Compound, System, Theory, Remark, Desorption energy of the etch product [eV]
"fluorinated anatase TiO2(101), with 10.3 F per nm²", "reaction TiCl2* + 2 F* → Ti vacancy + TiF2Cl2(g) at a top Ti atom (originally bonded to 4 O and 2 F), 1.16 nm² cell", ωB97M-V//r2SCAN+rVV10, not checked against measurements; a state may be metastable, 3.48
non-crystalline HfF₄, "reaction Hf(HCOO)4* → Hf vacancy + Hf(HCOO)4(g) at a top Hf atom (originally bonded to 6 F), surface unit cell of 1.39 nm²", r2SCAN+rVV10, not checked against measurements; one site of one small amorphous model, 4.14
clean (101̄0) facet of wurtzite-structure ZnO, "reaction ZnCl2(NMe3)* + 2 H* (on O) → Zn vacancy holding 2 H + ZnCl2(NMe3)(g) at a top Zn atom (originally bonded to 3 O), surface unit cell of 1.34 nm²", RPBE//r2SCAN+rVV10, not checked against measurements; a state may be metastable, 1.33
"fluorinated monoclinic HfO2(-111), with 18.3 F per nm²", "reaction Hf(C2H5)2* + 2 F* → Hf vacancy + HfF2(C2H5)2(g) at a top Hf atom (originally bonded to already come out onto the surface, 6.3 Å from its site, and has 6 F), in a rebuilt form of the surface, 1.31 nm² cell", HSE06-D3(BJ)//r2SCAN+rVV10, "not checked against measurements; the surface has many rebuilt forms, and lower ones may exist; the surface is metastable, as it has a lower form", 2.67
fivefold-coordinated site on the α-AlF₃ (011̄2) surface, "reaction Al(py)2* + 3 F* → Al vacancy + AlF3(py)2(g) (py = pyridine) at a top Al atom (originally bonded to 5 F), surface unit cell of 1.92 nm²", rev-vdW-DF2//r2SCAN+rVV10, not checked against measurements; a state may be metastable, 3.49
(011̄2) surface of GaF₃ with one extra GaF₃ unit, "reaction GaCl2* + F* → GaFCl2(g) at the added Ga atom (originally bonded to 6 F), surface unit cell of 2.01 nm²", rev-vdW-DF2//r2SCAN+rVV10, not checked against measurements, 1.94
InF₃(011̄2) facet, "reaction In(acac)2* + F* → In vacancy + InF(acac)2(g) at a top In atom (originally bonded to 6 F), surface unit cell of 1.17 nm²", r2SCAN+rVV10, not checked against measurements; a state may be metastable; crowded by its periodic images, 4.06
surface-fluorinated rutile-type SnO₂(110) with an areal F density of 9.3 nm⁻², "reaction SnH* + 3 F* → Sn vacancy + SnHF3(g) at a top Sn atom (originally bonded to 5 O and 1 F), surface unit cell of 1.29 nm²", RPBE//r2SCAN+rVV10, not checked against measurements; a state may be metastable; sensitive to the slab's thickness, 2.46
β-ZrF₄ (100) surface, "reaction Zr(acac)3* + F* → Zr vacancy + ZrF(acac)3(g) at a top Zr atom (originally bonded to 6 F), surface unit cell of 1.54 nm²", HSE06-D3(BJ)//r2SCAN+rVV10, not checked against measurements; a state may be metastable; crowded by its periodic images, 4.09
non-crystalline AlOF, "reaction Al(Me2amd)3* → Al vacancy + Al(Me2amd)3(g) (Me2amd = N,N'-dimethylacetamidinate) at a top Al atom (originally bonded to 4 F and 2 O), 1.39 nm² cell of a rebuilt version of the surface", ωB97M-V//r2SCAN+rVV10, not checked against measurements; a state may be metastable; one site of one small amorphous model, 3.97
Ru(0001) with an adatom, "reaction RuCl2(CO)2* → RuCl2(CO)2(g) at the added Ru atom (originally bonded to 3 Ru), 1.57 nm² cell", RPBE//r2SCAN+rVV10, not checked against measurements; a state may be metastable; its electronic state is in doubt, 2.45
chlorine-terminated m-HfO₂(1̄11) with a Cl surface density of 9.2 nm⁻², "reaction Hf(NMe2)4* → Hf vacancy + Hf(NMe2)4(g) at a top Hf atom (originally bonded to 4 O and 3 Cl), surface unit cell of 1.31 nm²", HSE06-D3(BJ)//r2SCAN+rVV10, not checked against measurements; a state may be metastable; includes the strain of a crowded layer; may include a rearrangement of the surface, 1.21
LaF₃(0001) facet, "reaction LaI2* + F* → La vacancy + LaFI2(g) at a top La atom (originally bonded to 9 F), surface unit cell of 1.33 nm²", ωB97M-V//r2SCAN+rVV10, not checked against measurements, 7.00
MnCl2(10-14), "reaction Mn(CH3)* + Cl* → Mn vacancy + MnCl(CH3)(g) at a top Mn atom (originally bonded to 5 Cl), 1.58 nm² cell", HSE06-D3(BJ)//r2SCAN+rVV10, not checked against measurements, 2.36
amorphous Al₂O₃ film surface carrying 7.2 fluorine atoms per nm², "reaction AlCl2* + F* → Al vacancy + AlFCl2(g) at a top Al atom (originally bonded to 2 O and 2 F), surface unit cell of 1.11 nm²", HSE06-D3(BJ)//r2SCAN+rVV10, "not checked against measurements; a state may be metastable; one patch of a glass that a learned potential made; the surface is metastable, as it has a lower form", 3.18
bare MgO(100), "reaction Mg(acac)2* + 2 H* (on O) → Mg vacancy holding 2 H + Mg(acac)2(g) at a top Mg atom (originally bonded to 5 O), 1.41 nm² cell", r2SCAN+rVV10, not checked against measurements; a state may be metastable; crowded by its periodic images, 2.67